First-principles data

Calculations on SnSbF5 (P1) (on the lattice of GeSbF5) with vdW-DF-C09 yield a computed Eg of 3.90 eV.